DFT results

* Co$_7$Cu$_2$Ag (Amm2): EAM (force field) polycrystalline transverse sound velocity 2.360 km/s, Debye temperature from elastic wave velocities 345.6 K
* NbRhAu(1 1 0) surface (I4mm), 7.1-Å-thick slab: HSE06 calculated band-gap energy 0.00 eV
* YHf$_2$Rh$_3$ (P4/mmm), neutral Rh-on-Hf antisite, 24-atom cell, chemical potentials of the pure elements: optB88-vdW (remark: doubtful: it includes the strain energy of another functional's geometry) ΔE$_f$ 1.57 eV
* Sc2Mo2Cr7Co (P21), middle pair: LDA (remark: doubtful: it includes the strain energy of another functional's geometry) binding energy E$_b$ of the defect pair (negative for attraction) -0.140 eV